{"compound": "wz-AlN:Mg,Ti with 16.7% Mg and 16.7% Ti as percentages of all cation sites", "system": "(0001) layer, +3% biaxial strain, one quasi-random Al32Mg8Ti8N48 structure, lowest polarization-inversion path found with no constraint on the path, 48 formula units", "method": "r2SCAN+rVV10", "remark": "not checked against measurements", "activation barrier for ferroelectric switching [meV per formula unit]": 55.0}
{"compound": "anion-doped polar o-ZrO2 with 3.12% of the anion sites occupied by N and 1.56% of the O sites vacant as charge compensation", "system": "(001) thin film, ε_biaxial = -2%, Zr32O61N2 supercell, coherent switching via Pbcm with oxygen passing through the cation layers", "method": "r2SCAN meta-GGA", "remark": "not checked against measurements", "activation barrier for ferroelectric switching [meV per formula unit]": 136.8, "energy of the switched state relative to the initial state, with the dopant sites unchanged [meV per formula unit]": 19.3, "Ps along c (ΔP/2) [μC/cm2]": 65.7}
{"compound": "polar orthorhombic (Pca21) ZrO2 with Al on 3.12% of the cation sites and Cl on 1.56% of the anion sites", "system": "stress-free, one quasi-random Zr31AlO63Cl cell, lowest unconstrained path found for polarization reversal in 32 formula units", "method": "r2SCAN+rVV10", "remark": "not checked against measurements", "activation barrier for ferroelectric switching [meV per formula unit]": 34.0}
{"compound": "polar o-Hf0.75Zr0.25O2 with 12.5% of the cations replaced by Sc and 3.12% of the O sites left vacant as compensation", "system": "0 GPa, one Hf21Zr7Sc4O62 quasirandom supercell, spatially uniform +P to −P switching, cross-plane oxygen motion through Pbcm", "method": "r2SCAN meta-GGA", "remark": "not checked against measurements", "activation barrier for ferroelectric switching [meV per formula unit]": 192.8, "energy of the switched state relative to the initial state, with the dopant sites unchanged [meV per formula unit]": 14.2, "Ps along c (ΔP/2) [μC/cm2]": 73.1}
{"compound": "wz-AlN:Mg,Si with 16.7% Mg and 16.7% Si as percentages of all cation sites", "system": "(0001) film, +1% biaxial strain, Al32Mg8Si8N48 SQS cell, homogeneous polarization switching via the h-BN-like structure", "method": "r2SCAN meta-GGA", "remark": "not checked against measurements", "activation barrier for ferroelectric switching [meV per formula unit]": 371.5, "energy of the switched state relative to the initial state, with the dopant sites unchanged [meV per formula unit]": 1.2, "Ps along c (ΔP/2) [μC/cm2]": 129.6}
{"compound": "polar o-ZrO2 with 6.25% of the cations replaced by Lu and 1.56% of the O sites left vacant as compensation", "system": "(001) layer, +2% biaxial strain, one quasi-random Zr30Lu2O63 structure, lowest polarization-inversion path found with no constraint on the path, 32 formula units", "method": "r2SCAN meta-GGA", "remark": "not checked against measurements; the path passes a structure below both polar states", "activation barrier for ferroelectric switching [meV per formula unit]": 7.5}
{"compound": "wz-GaN:Ca,Sn with 4.17% Ca and 4.17% Sn as percentages of all cation sites", "system": "no applied stress, one quasirandom Ga44Ca2Sn2N48 supercell, lowest-energy route found for polarity inversion of 48 f.u., path unconstrained", "method": "DFT-LDA", "remark": "not checked against measurements", "activation barrier for ferroelectric switching [meV per formula unit]": 109.3}
{"compound": "Gd-doped wurtzite GaN with Gd on 33.3% of cation sites", "system": "(0001) film, -2% biaxial strain, Ga32Gd16N48 SQS cell, homogeneous polarization switching via the h-BN-like structure", "method": "HSE06 on r2SCAN+rVV10 geometries", "remark": "not checked against measurements", "activation barrier for ferroelectric switching [meV per formula unit]": 399.4}
{"compound": "Mg-doped wurtzite ZnS with Mg on 16.7% of cation sites", "system": "stress-free, single Zn40Mg8S48 special quasirandom structure, collective polarization reversal through the hexagonal-BN-like intermediate", "method": "DFT (PBEsol)", "remark": "not checked against measurements", "activation barrier for ferroelectric switching [meV per formula unit]": 286.7, "energy of the switched state relative to the initial state, with the dopant sites unchanged [meV per formula unit]": 0.1}
{"compound": "polar orthorhombic (Pca21) Hf0.75Zr0.25O2 with Si on 6.25% of the cation sites", "system": "stress-free, one quasi-random Hf23Zr7Si2O64 cell, uniform polarization reversal with the polar and spacer layers swapping roles", "method": "DFT (PBEsol)", "remark": "not checked against measurements", "activation barrier for ferroelectric switching [meV per formula unit]": 40.7, "energy of the switched state relative to the initial state, with the dopant sites unchanged [meV per formula unit]": -1.0, "Ps along c (ΔP/2) [μC/cm2]": 42.0}
{"compound": "wurtzite AlN with Ca on 25% of the cation sites and Ge on 25% of the cation sites", "system": "stress-free, one quasi-random Al24Ca12Ge12N48 cell, uniform polarization reversal through the layered hexagonal structure", "method": "DFT (PBEsol)", "remark": "not checked against measurements", "activation barrier for ferroelectric switching [meV per formula unit]": 249.3, "energy of the switched state relative to the initial state, with the dopant sites unchanged [meV per formula unit]": 7.7, "Ps along c (ΔP/2) [μC/cm2]": 118.3}
{"compound": "wurtzite Al0.75Sc0.25N with Zn on 2.08% of the cation sites and Hf on 2.08% of the cation sites", "system": "stress-free, one quasi-random Al34Sc12HfZnN48 cell, uniform polarization reversal through the layered hexagonal structure", "method": "DFT-LDA", "remark": "not checked against measurements", "activation barrier for ferroelectric switching [meV per formula unit]": 75.1, "energy of the switched state relative to the initial state, with the dopant sites unchanged [meV per formula unit]": 5.9, "Ps along c (ΔP/2) [μC/cm2]": 115.2}
{"compound": "polar orthorhombic (Pca21) ZrO2 with Sc on 12.5% of the cation sites and compensating vacancies on 3.12% of the O sites", "system": "(001) film at +2% biaxial strain, one quasi-random Zr28Sc4O62 cell, uniform polarization reversal through the tetragonal structure", "method": "HSE06 on r2SCAN+rVV10 geometries", "remark": "not checked against measurements; the polar phase is strongly distorted; probably an upper bound; the tetragonal structure is distorted", "activation barrier for ferroelectric switching [meV per formula unit]": 17.1}
{"compound": "Y-doped wurtzite AlN with Y on 33.3% of cation sites", "system": "(0001) layer, +3% biaxial strain, one quasi-random Al32Y16N48 structure, lowest polarization-inversion path found with no constraint on the path, 48 formula units", "method": "r2SCAN meta-GGA", "remark": "not checked against measurements", "activation barrier for ferroelectric switching [meV per formula unit]": 27.8}
{"compound": "O-doped wurtzite AlN with O on 6.25% of anion sites and charge-compensating vacancies on 2.08% of cation sites", "system": "(0001) film at -3% biaxial strain, Al47N45O3 cell, lowest unconstrained path found for polarization reversal in 48 formula units", "method": "r2SCAN meta-GGA", "remark": "not checked against measurements", "activation barrier for ferroelectric switching [meV per formula unit]": 92.9}
{"compound": "polar o-HfO2 with 6.25% of the cations replaced by Gd and 1.56% of the O sites left vacant as compensation", "system": "(001) layer, +3% biaxial strain, one quasi-random Hf30Gd2O63 structure, lowest polarization-inversion path found with no constraint on the path, 32 formula units", "method": "DFT (PBEsol)", "remark": "not checked against measurements; the path passes a structure below both polar states; its saddle is one of uniform reversal", "activation barrier for ferroelectric switching [meV per formula unit]": 19.9}
{"compound": "wurtzite Al0.75Sc0.25N with Zn on 8.33% of the cation sites and Ti on 8.33% of the cation sites", "system": "stress-free, one quasi-random Al28Sc12Ti4Zn4N48 cell, uniform polarization reversal through the layered hexagonal structure", "method": "r2SCAN meta-GGA", "remark": "not checked against measurements", "activation barrier for ferroelectric switching [meV per formula unit]": 87.8, "energy of the switched state relative to the initial state, with the dopant sites unchanged [meV per formula unit]": 8.7, "Ps along c (ΔP/2) [μC/cm2]": 112.6}
{"compound": "ZrO2 (orthorhombic, Pca21, polar) with 1.56% of the anions replaced by Se", "system": "homogeneous switching, Pca2_1 → Pbcm → Pca2_1 with O crossing the cation planes, stress-free Zr32O63Se cell", "method": "HSE06 on r2SCAN+rVV10 geometries", "remark": "not checked against measurements", "activation barrier for ferroelectric switching [meV per formula unit]": 137.9}
{"compound": "wurtzite AlN with Be on 4.17% of the cation sites and Zr on 4.17% of the cation sites", "system": "stress-free, one quasi-random Al44Be2Zr2N48 cell, lowest unconstrained path found for polarization reversal in 48 formula units", "method": "r2SCAN+rVV10", "remark": "not checked against measurements", "activation barrier for ferroelectric switching [meV per formula unit]": 82.1}
{"compound": "wurtzite AlN with Sr on 8.33% of the cation sites and Sn on 8.33% of the cation sites", "system": "stress-free, one quasi-random Al40Sr4Sn4N48 cell, lowest unconstrained path found for polarization reversal in 48 formula units", "method": "DFT (PBEsol)", "remark": "not checked against measurements", "activation barrier for ferroelectric switching [meV per formula unit]": 70.5}
{"compound": "wz-AlN:Mg,Si with 8.33% Mg and 8.33% Si as percentages of all cation sites", "system": "(0001) film, +2% biaxial strain, Al40Mg4Si4N48 SQS cell, homogeneous polarization switching via the h-BN-like structure", "method": "DFT-LDA", "remark": "not checked against measurements", "activation barrier for ferroelectric switching [meV per formula unit]": 241.5, "energy of the switched state relative to the initial state, with the dopant sites unchanged [meV per formula unit]": 2.1, "Ps along c (ΔP/2) [μC/cm2]": 126.1}
{"compound": "O-deficient orthorhombic Pca2_1 ZrO2 with uncompensated vacancies on 3.12% of the O sites", "system": "(111) film at -2% biaxial strain, Zr32O62 cell, lowest unconstrained path found for polarization reversal in 32 formula units", "method": "r2SCAN meta-GGA", "remark": "not checked against measurements; the path passes a structure below both polar states; a path that begins at a vacancy wasn't tried", "activation barrier for ferroelectric switching [meV per formula unit]": 22.6}
{"compound": "Hf0.5Zr0.5O2:Ce (Pca2₁, Ce on 12.5% of cation sites)", "system": "(111) layer, 0% biaxial strain, one quasi-random Hf14Zr14Ce4O64 structure, lowest polarization-inversion path found with no constraint on the path, 32 formula units", "method": "DFT (PBEsol)", "remark": "not checked against measurements", "activation barrier for ferroelectric switching [meV per formula unit]": 32.9}
{"compound": "wz-AlN:Sr,Si with 8.33% Sr and 8.33% Si as percentages of all cation sites", "system": "stress-free, single Al40Sr4Si4N48 special quasirandom structure, collective polarization reversal through the hexagonal-BN-like intermediate", "method": "DFT-LDA", "remark": "not checked against measurements", "activation barrier for ferroelectric switching [meV per formula unit]": 269.9, "energy of the switched state relative to the initial state, with the dopant sites unchanged [meV per formula unit]": 1.4, "Ps along c (ΔP/2) [μC/cm2]": 132.5}
{"compound": "wz-AlN:Be,Zr with 12.5% Be and 12.5% Zr as percentages of all cation sites", "system": "no applied stress, one quasirandom Al36Be6Zr6N48 supercell, lowest-energy route found for polarity inversion of 48 f.u., path unconstrained", "method": "r2SCAN meta-GGA", "remark": "not checked against measurements", "activation barrier for ferroelectric switching [meV per formula unit]": 52.5}
{"compound": "Ca-doped wurtzite ZnS with Ca on 33.3% of cation sites", "system": "no applied stress, one quasirandom Zn32Ca16S48 supercell, lowest-energy route found for polarity inversion of 48 f.u., path unconstrained", "method": "r2SCAN+rVV10", "remark": "not checked against measurements", "activation barrier for ferroelectric switching [meV per formula unit]": 33.0}
{"compound": "polar orthorhombic (Pca21) HfO2 with S on 6.25% of the anion sites", "system": "stress-free, Hf32O60S4 cell, uniform polarization reversal with oxygen crossing the cation planes, through Pbcm", "method": "DFT-LDA", "remark": "not checked against measurements", "activation barrier for ferroelectric switching [meV per formula unit]": 90.5, "energy of the switched state relative to the initial state, with the dopant sites unchanged [meV per formula unit]": -0.2, "Ps along c (ΔP/2) [μC/cm2]": 54.8}
{"compound": "polar o-HfO2 with 12.5% of the cations replaced by Y and 3.12% of the O sites left vacant as compensation", "system": "(111) epitaxial film, biaxial strain of 0%, alloy modelled by one Hf28Y4O62 SQS, spatially uniform switching via a tetragonal structure", "method": "HSE06 on r2SCAN+rVV10 geometries", "remark": "not checked against measurements; the tetragonal structure is distorted", "activation barrier for ferroelectric switching [meV per formula unit]": 39.8}
{"compound": "polar o-HfO2 with 6.25% of the cations replaced by Y and 1.56% of the O sites left vacant as compensation", "system": "(111) epitaxial film, biaxial strain of -2%, alloy modelled by one Hf30Y2O63 SQS, spatially uniform switching via a tetragonal structure", "method": "HSE06 on r2SCAN+rVV10 geometries", "remark": "not checked against measurements", "activation barrier for ferroelectric switching [meV per formula unit]": 45.5}
{"compound": "polar o-Hf0.5Zr0.5O2 with 3.12% of the cations replaced by Ba and 1.56% of the O sites left vacant as compensation", "system": "(001) thin film, in-plane biaxial strain +1%, one Zr16Hf15BaO63 quasirandom supercell, homogeneous ferroelectric switching along the Pbcm path in which O²⁻ penetrates the cation planes", "method": "DFT (PBEsol)", "remark": "not checked against measurements", "activation barrier for ferroelectric switching [meV per formula unit]": 149.4, "energy of the switched state relative to the initial state, with the dopant sites unchanged [meV per formula unit]": 0.7, "Ps along c (ΔP/2) [μC/cm2]": 65.3}
{"compound": "ZrO2:(Ba,Nb) in the polar Pca2₁ phase, on 3.12% and 6.25% of cation sites respectively", "system": "no applied stress, one quasirandom Zr29Nb2BaO64 supercell, lowest-energy route found for polarity inversion of 32 f.u., path unconstrained", "method": "DFT-LDA", "remark": "not checked against measurements", "activation barrier for ferroelectric switching [meV per formula unit]": 28.3}
{"compound": "Mn-doped wurtzite ZnO with Mn on 33.3% of cation sites", "system": "stress-free, single Zn32Mn16O48 special quasirandom structure, collective polarization reversal through the hexagonal-BN-like intermediate", "method": "r2SCAN meta-GGA", "remark": "not checked against measurements; an electronic state is unsure; a structure has almost no gap, so the k-mesh may be too coarse", "activation barrier for ferroelectric switching [meV per formula unit]": 82.8, "energy of the switched state relative to the initial state, with the dopant sites unchanged [meV per formula unit]": 0.1}